First-principles data

* Ba2SeSO6 (space group Pm): r²SCAN (remark: doubtful: it includes the strain energy of another functional's geometry) mixing energy relative to BaSO3 and BaSeO3 in the P21/m structure 0.577 meV atom⁻¹